According to DFT-r2SCAN, InPSc<sub>2</sub>Y in P4/mmm, #123 has an energy of formation of -0.9 eV per atom.
At the DFT-r2SCAN level, MgZr2Mo in P4/mmm shows an energy of formation of 0.0 eV per atom.